Sc2MgCdAl2O8 [Pm] was studied in PBEsol, where its ⟨dNN⟩ (Al site, 5-fold coordination) equals 1.876 Å.